First-principles data

## monoclinic La-Ru-Zn compound La6Ru2Zn in C2/m, substitutional gallium on the zinc site (Ga_Zn), 1-in-4 replacement
r2SCAN meta-GGA results
unit-cell parameter a: 10.48 Å
unit-cell parameter b: 5.298 Å
c lattice constant: 9.244 Å
average nearest-neighbor distance at the 8-coordinate dopant site: 3.358 Å
volume change per atom: 0.026 %

## RhSbSe4, substitutional arsenic on the selenium site (As_Se) (next to 1 Rh and 2 Sb) in a sheet, 1-in-24 replacement
HSE06 hybrid DFT results
remark: doubtful
total magnetic moment per cell: 1 μB

## tetragonal MnNa2SiSe4 in P-4, neutral silicon antisite on the manganese site (Si_Mn) (site 2 of 2), simulation box of 32 atoms
mTASK results
total magnetic moment per cell: 5 μB
highest spin magnetic moment among all atomic sites: 4.588 μB

## tetragonal La-Y-Al compound LaY4Al5 in P4/mmm, (101)-oriented surface, slab thickness = 10.6 Å
HSE06 hybrid DFT results
remark: doubtful: it includes the strain energy of another functional's geometry
surface energy γ: 1.34 J/m^2